compound & space group & method & theoretical energy gap [eV] & experiment \\
\hline
cubic CoPSe & No. 198 & HSEsol & 1.69 & - \\
1T-PtS2 & No. 164 & HSE06+D3 & 1.33 & band gap = 0.95 eV \\
monoclinic Ba4BrClP2 & No. 10 & HSE06 hybrid DFT & 1.88 & - \\
triclinic Al2CdSeTe3 & No. 1 & DD-RSH-CAM & 2.75 & - \\